First-principles data

## Tm6Pd2Al (Immm)
r2SCAN, from the optical spectrum results
free-carrier plasma frequency ω_p: 1.84 eV

## InTe5 (Cm, no. 8)
r2SCAN+rVV10, from the optical spectrum results
free-carrier plasma frequency ω_p: 4.92 eV

## Zr4Fe2N (Fd-3m)
r2SCAN, from the optical spectrum results
free-carrier plasma frequency ω_p: 1.09 eV

## Ni3Cu5 (Cmmm, no. 65)
r2SCAN, from the optical spectrum results
free-carrier plasma frequency ω_p: 4.85 eV

## K2AuGa (R3m)
r2SCAN, from the optical spectrum results
free-carrier plasma frequency ω_p: 4.75 eV

## ScNiGe (Pnma, no. 62)
r2SCAN+rVV10, from the optical spectrum results
free-carrier plasma frequency ω_p: 3.60 eV

## Bi2Ru2O7 pyrochlore, wavelength: 633, thickness: 10
PBEsol, from the optical spectrum results
free-carrier plasma frequency ω_p: 1.04 eV

## Rh2Si (Pnma, no. 62)
r2SCAN+rVV10, from the optical spectrum results
free-carrier plasma frequency ω_p: 3.22 eV

## hexagonal Pd2Ge (P-62m, no. 189), wavelength: 555, thickness: 200
PBEsol, from the optical spectrum results
free-carrier plasma frequency ω_p: 4.76 eV

## Y5Se7 (C2/m, no. 12)
r2SCAN+rVV10, from the optical spectrum results
free-carrier plasma frequency ω_p: 2.04 eV

## YBi12O20 (I23)
r2SCAN, from the optical spectrum results
free-carrier plasma frequency ω_p: 1.17 eV

## La2Y2O (P4/mmm, no. 123)
r2SCAN+rVV10, from the optical spectrum results
free-carrier plasma frequency ω_p: 3.88 eV

## Pd16B3 (C2/c, no. 15)
r2SCAN, from the optical spectrum results
free-carrier plasma frequency ω_p: 4.80 eV

## Mn3Pd7 (C2/m, no. 12)
r2SCAN+rVV10, from the optical spectrum results
free-carrier plasma frequency ω_p: 3.36 eV

## NdScSi (I4/mmm, no. 139)
r2SCAN+rVV10, from the optical spectrum results
free-carrier plasma frequency ω_p: 2.25 eV

## LuFe2Al10 (Cmcm, no. 63)
r2SCAN, from the optical spectrum results
free-carrier plasma frequency ω_p: 2.00 eV